PBEsol on HSE06 geometries predicts that Si substituting for Ge neighboring As substituting for Ge (Si(Ge)–As(Ge)) in rutile GeO2 (charge 0, spin 1/2, about C2v symmetry, nucleus: Ge with 6 O at 1.86 to 1.91 Å, 3.48 Å from the atom with the most spin, mean of 2 alike) (remark: this charge is never the stable one) has a CQ(⁷³Ge) of 16.3 MHz and a Voronoi atomic spin population ρ of 0.007 electrons.